First-principles data

PBEsol run on monoclinic Cd3Sn3S4Se2 (space group C2/m, no. 12) (remark: doubtful: the gap is so narrow that the bands may be crossed or inverted) finished: theoretical direct band gap = 0.505 eV